Computed values

Within PBE+D3(BJ), sinoite (disilicon dinitride oxide) (biaxial ε∥ = -1.5%, (010) plane) is found to have an effective mass of electrons of 0.88 m₀.
A nanosheet of CdSeMoO₆ (in-plane εxx = εyy = -1.5%) was studied in r2SCAN meta-GGA, where its strain energy equals 3.381 meV per atom and its avg. in-plane σ2D (tension > 0) equals -2.161 N/m.
Within DFT-LDA, Zn₂Al₅ [C2/m, #12] (biaxial ε∥ = +3%, (001) plane) is found to have a D(E) averaged from about 0.2 eV below to about 0.2 eV above EF of 0.375 states/eV per atom.
Pb₃HfZrTiO₉ [P3m1, #156] (biaxial ε∥ = +2%, (0001) plane) was studied in PET-MAD-S 1.6 (machine-learned potential), where its V/N equals 14.1 Å^3/atom.
Cd₂SeTe [P3m1, #156] (biaxial ε∥ = +1.5%, (0001) plane) was studied in bond-order (force field) (remark: without LO-TO splitting), where its highest-frequency Γ mode without LO–TO splitting equals 211 1/cm.
Within RPBE, CdMg₃S₂Se₂ [P3m1, #156] (pressure: 8 GPa) is found to have a polycrystalline shear modulus in the Voigt-Reuss-Hill approximation of 10.71 GPa, an E_VRH of 30.69 GPa, an elastic constant C11 of 91.87 GPa, an elastic constant C12 of 72.91 GPa and an elastic constant C13 of 64.92 GPa.
LiCr₂Te₂O₁₀ [C2/m, #12] was studied in PBE+U, where its highest spin moment of any atom equals 2.750 μ_B.
ScV₂N₂Br [P6̄m2, #187] was studied in PW91 (remark: without LO-TO splitting), where its highest-frequency Γ mode without LO–TO splitting equals 509 1/cm.
Within MACE-MPA-0 (machine-learned potential), Ag₃IBr₂ [P3̄m1, #164] is found to have a V/N of 26.4 Å^3/atom.
Within GGA-PBE, cristobalite-like boron phosphate is found to have a computed minimum direct energy gap of 7.383 eV.
Within r2SCAN meta-GGA, a nanosheet of MoS₂ (molybdenum disulfide) (in-plane εxx = εyy = +1.2%) is found to have an effective mass of electrons of 0.40 m₀.
VTiCN [R3m, #160] was studied in revPBE, where its computed bandgap energy equals 0.00 eV.
ZnSn₄SeTe₄ [I4mm, #107] was studied in GGA-PBE, where its mass density equals 6.177 g/cm3, its mean nearest-neighbour (NN) spacing equals 2.970 Å, its length of lattice vector a equals 4.435 Å, its unit-cell parameter c equals 30.87 Å and its mean distance d_avg of the 6 nearest atoms from the Zn site equals 3.044 Å.
Within MACE-MPA-0 (machine-learned potential), Al₂AsSb [Cm, #8] (Cm chemical order, 61% hetero-pairs) is found to have a formation enthalpy of -0.30 eV/atom.
Cd₂SSe [R3m, #160] (biaxial ε∥ = +0.5%, (0001) plane) was studied in SevenNet-0+D3(BJ) (machine-learned potential), where its lowest q = 0 optical phonon frequency ν_opt (minus sign if imaginary) equals 37.04 1/cm.
Within MS2, a nanosheet of Hf₃S₅Te is found to have an E_vac − E_CBM of 4.99 eV.
Experiment gives WS2 (P63/mmc) a bulk modulus of 61 GPa. Within GFN1-xTB (tight binding), 2H-WS2 [P63/mmc] (remark: doubtful: it relaxed to a cell whose proportions differ from the given one's by over 8%) is found to have a B0 of 63 GPa.
Within GGA-PBEsol, Cs2PbCdCl6 [P4/mmm] (+0.5% biaxial strain in the (001) plane) is found to have a V/N of 32.3 Å^3/atom.
Within HSE06@PBE, Ga₆AlInP₈ [Pm, #6] (ε_[010] = -0.8%, uniaxial) is found to have a computed bandgap energy of 2.11 eV.
LuCu₂Li [Fm3̄m, #225] (lattice fixed to that of LuCu₂In) was studied in revPBE, where its D(E) averaged from about 0.2 eV below to about 0.2 eV above EF equals 0.685 states/eV per atom and its Fermi-surface average of vF equals 5.453 10⁵ m/s.
Within rev-vdW-DF2, ZrPtS₄ [P2/m, #10] is found to have an orientationally averaged effective hole mass (harmonic average) of 0.525 m₀.
In₂GeSiO₇ [Cm, #8] (biaxial ε∥ = +0.75%, (100) plane) was studied in MACE-MPA-0 (machine-learned potential), where its V/N equals 13.0 Å^3/atom.
Within LAK, BaSrTi₂O₆ (BST50) [P4/mmm, #123] (ε_[110] = -2.4%, uniaxial) is found to have a V/N of 12.5 Å^3/atom.
Within HSE06@PBE, a sheet of WSeTe (+2.25% uniaxial strain along a shortest lattice vector) (remark: doubtful) is found to have an ionization potential (IP) of 5.41 eV.
Within GGA-PBE, PbFCl-type BaFI (uniaxial ε_[110] = -2.25%, ε⊥ = 0) (remark: without LO-TO splitting) is found to have a highest-frequency Γ mode without LO–TO splitting of 243 1/cm.
Pb₆OTe₅ [C2/m, #12] was studied in revPBE (remark: doubtful: it includes the strain energy of another functional's geometry), where its formation enthalpy equals -0.42 eV/atom.
SnGeC₂ [Cm, #8] was studied in r2SCAN meta-GGA, where its min. Ge–1NN distance equals 1.958 Å and its largest Ge–ligand distance in the first coordination shell equals 2.026 Å.
Within Stillinger-Weber (force field), Cd₂Zn₂STe₃ [Pm, #6] is found to have a V/N of 28.5 Å^3/atom.
CrMnP₂ [Pnnm, #58] was studied in DFT-LDA, where its net spin moment equals 0.09 μB/atom.
Au₂BrI [Amm2, #38] (biaxial ε∥ = -1%, (010) plane) was studied in PBE+D3, where its density of states at the Fermi energy equals 0.085 states/eV per atom.
In₄S₅Se [C2, #5] (ε_[100] = +1%, uniaxial) was studied in PET-OMAD-S (machine-learned potential), where its V/N equals 22.6 Å^3/atom.
Experimentally, SiC (moissanite (hexagonal), P63mc) has a density of 3.2 g/cm³. Within GGA-PBEsol, B1 silicon carbide is found to have a mass density of 4.050 g/cm3, a mean nearest-neighbour (NN) spacing of 2.018 Å, a length of lattice vector a of 4.036 Å and a minimum Si–neighbor distance d_min of 2.018 Å.